First-principles data

α-BeO, gold replacing beryllium
functional: r2SCAN with HSE06 band edges
remark: such peaks were too low in GaN; this method missed its lab check on levels
emission peak if radiative (electron capture at charge 0): 4.78 eV

sphalerite (SZn), lead replacing zinc
functional: r2SCAN with HSE06 band edges
remark: such peaks were too low in GaN
emission peak if radiative (electron capture at charge +1): 1.74 eV

MgSe₄Zn₃ (P-43m), tin replacing magnesium, an ordered alloy
functional: r2SCAN with HSE06 band edges
remark: such peaks were too low in GaN
emission peak if radiative (hole capture at charge +1): 0.85 eV